Calculated properties

* ScZr2Co, slab cut parallel to the (100) plane, about 9 Å thick (on the ordered crystal's own axes): DFT (LDA) DOS within ~0.2 eV of EF 1.409 states/eV per atom
* Sr2MgZn, slab cut parallel to the (110) plane, about 8 Å thick: PBEsol+D3(BJ) (remark: doubtful) DOS within ~0.2 eV of EF 1.155 states/eV per atom
* (100) tetragonal MnAl3 surface [P42/mnm, No. 136], 6.2 Å film: DFT (r2SCAN) DOS within ~0.2 eV of EF 0.444 states/eV per atom, spin polarization P close to the Fermi level 15.81 %, maximum local spin moment 4.052 μB
* (100) monoclinic HfTa2Nb2C5 surface [C2/m, No. 12], 10.6 Å film: DFT (r2SCAN) DOS within ~0.2 eV of EF 0.341 states/eV per atom
* Zr2Co2Al [Immm], (010) surface, 13.0 Å film: DFT-PBEsol DOS within ~0.2 eV of EF 0.867 states/eV per atom
* WMo [Fd-3m], (111) surface, 10.9 Å film: r2SCAN+SOC DOS within ~0.2 eV of EF 0.439 states/eV per atom
* (11-20) trigonal Ti3TaIn2C2 surface [P3m1, No. 156], 4.7 Å film: DFT-PBEsol DOS within ~0.2 eV of EF 0.739 states/eV per atom
* (001) orthorhombic VMo11 surface [Immm, No. 71], 6.6 Å film: hybrid DFT (HSE06) DOS within ~0.2 eV of EF 0.690 states/eV per atom
* rhombohedral NiSe [R-3m, No. 166], 2D sheet, 2 layers: optB86b-vdW DOS within ~0.2 eV of EF 0.799 states/eV per atom
* (100) tetragonal FePt2Ga surface [I4/mmm, No. 139], 7.8 Å film: DFT (LDA) DOS within ~0.2 eV of EF 1.018 states/eV per atom, maximum local spin moment 2.973 μB
* (001) monoclinic ZrVSe4 surface [P21, No. 4], 13.1 Å film: optB88-vdW DOS within ~0.2 eV of EF 0.357 states/eV per atom, spin polarization P close to the Fermi level 95.91 %, maximum local spin moment 1.215 μB
* (100) orthorhombic TaRh surface [Pmma, No. 51], 20.4 Å film: hybrid DFT (HSE06) DOS within ~0.2 eV of EF 0.560 states/eV per atom
* La3AuZn2, (110) film, about 8 Å thick: DFT (r2SCAN) DOS within ~0.2 eV of EF 0.997 states/eV per atom
* Sr3Au4Cu2 [C2/m], (110) surface, 8.3 Å film: DFT (r2SCAN) DOS within ~0.2 eV of EF 0.362 states/eV per atom
* MnPt2Al, slab cut parallel to the (110) plane, about 12 Å thick: DFT (r2SCAN) (remark: not the ground state) DOS within ~0.2 eV of EF 0.349 states/eV per atom, spin polarization P close to the Fermi level -7.38 %, maximum local spin moment 4.472 μB
* (110) orthorhombic CuAl5 surface [Pmmm, No. 47], 11.2 Å film: DFT (LDA) (remark: doubtful) DOS within ~0.2 eV of EF 0.416 states/eV per atom
* InAu2SnBi [C2/m], (001) surface, 8.1 Å film: DFT (r2SCAN) DOS within ~0.2 eV of EF 0.350 states/eV per atom
* trigonal La3BiSe2 [P-3m1, No. 164]: r2SCAN-L DOS within ~0.2 eV of EF 0.519 states/eV per atom
* Sc4Bi2O [I4/mmm], (100) surface, 8.6 Å film: hybrid DFT (HSE06) DOS within ~0.2 eV of EF 0.728 states/eV per atom
* Cs2VCl4Br2 [I4/mmm]: DFT (r2SCAN) DOS within ~0.2 eV of EF 0.563 states/eV per atom, spin polarization P close to the Fermi level 100 %, maximum local spin moment 1.079 μB
* (010) monoclinic PdAgS4 surface [P2/c, No. 13], 3.9 Å film: hybrid DFT (HSE06) DOS within ~0.2 eV of EF 0.283 states/eV per atom
* (100) monoclinic Zr6MoAg surface [C2/m, No. 12], 11.6 Å film: r2SCAN+SOC DOS within ~0.2 eV of EF 0.958 states/eV per atom
* Nb, slab cut parallel to the (001) plane, about 14 Å thick, with Ta for the outermost Nb: hybrid DFT (HSE06) DOS within ~0.2 eV of EF 0.911 states/eV per atom
* LaYAgCu, slab cut parallel to the (110) plane, about 8 Å thick, with Zn for the outermost Ag: HSE12s DOS within ~0.2 eV of EF 0.816 states/eV per atom
* (001) orthorhombic Nb8Fe surface [Fmmm, No. 69], 20.5 Å film: HSEsol DOS within ~0.2 eV of EF 0.792 states/eV per atom
* UAu2 [P6/mmm], (10-10) surface, 12.4 Å film: GAM (remark: not the ground state) DOS within ~0.2 eV of EF 1.635 states/eV per atom, spin polarization P close to the Fermi level 69.36 %, maximum local spin moment 3.260 μB
* Zn2ZrGe2 [Cmcm], (001) surface, 3.8 Å film: hybrid DFT (HSE06) (remark: doubtful) DOS within ~0.2 eV of EF 0.367 states/eV per atom
* monoclinic Y3Co2Sn3 [C2/m, No. 12]: hybrid DFT (HSE06) DOS within ~0.2 eV of EF 0.457 states/eV per atom
* (10-10) rhombohedral Ta2NbP3 surface [R32, No. 155], 6.6 Å film: DFT-PBEsol (remark: doubtful: the average over energy may be far from the value at the Fermi level itself, and can even change the other way) DOS within ~0.2 eV of EF 0.593 states/eV per atom
* tetragonal SrAu2Ag2 [I4/mmm, No. 139]: DFT-PBEsol DOS within ~0.2 eV of EF 0.373 states/eV per atom
* (110) orthorhombic Pt3Au surface [Pmmm, No. 47], 9.1 Å film: hybrid DFT (HSE06) DOS within ~0.2 eV of EF 0.888 states/eV per atom
* (100) tetragonal MgPtIn4 surface [I4/mcm, No. 140], 10.3 Å film: vdW-DF2 (remark: doubtful) DOS within ~0.2 eV of EF 0.547 states/eV per atom